Task: estimate the rev-vdW-DF2 result for the reaction Ru(acac)3(g) + 3 chd(g) → Ru(s) + 9/2 cyclo[CH2CH2CH2CH2CHCH](g) + 6 CO(g) (acac: acetylacetonate, chd: 1,3-cyclohexadiene) (remark: this method missed its lab check, putting depositions too far uphill).
Answer: electronic reaction energy ΔEr 3.32 eV, ΔG_rxn (200 °C, each gas at 1 bar) -1.59 eV, ΔG_rxn (300 °C, each gas at 1 bar) -2.53 eV and ΔG_rxn (400 °C, each gas at 1 bar) -3.46 eV

Q: What does r2SCAN+rVV10//rev-vdW-DF2 give for the reaction MoO2(acac)2(g) + 1/3 (CH3)2NNH2(g) → Mo(s) + 1/3 CH3NCH2(g) + 11/3 CH3CHO(g) + 1/3 HCN(g) + 7/3 CO(g) (acac: acetylacetonate) (remark: this method missed its lab check, putting depositions too far uphill)?
A: The electronic reaction energy ΔEr is 7.03 eV, the ΔG_rxn (200 °C, each gas at 1 bar) is 2.25 eV, the ΔG_rxn (300 °C, each gas at 1 bar) is 1.35 eV and the ΔG_rxn (400 °C, each gas at 1 bar) is 0.47 eV.